First-principles data

We ran r²SCAN on an O(N) center (site 3 of 6) in HfZr4TiN6 [Cm] (1/18 substitution) and found that its DOS within ~0.4 eV of EF is 0.294 states/eV per atom.
Experiment gives HfTiO4 (orthorhombic, Pbcn) an optical gap of 3.42 eV (film, annealed, indirect allowed transition, XPS Hf:Ti 0.38:0.62, optical absorption). When HfTiO4 [P2_1/m] is calculated with HSE, the calculated maximum gap around the Fermi energy is 5.214 eV and the calculated occupied-unoccupied gap is 5.214 eV.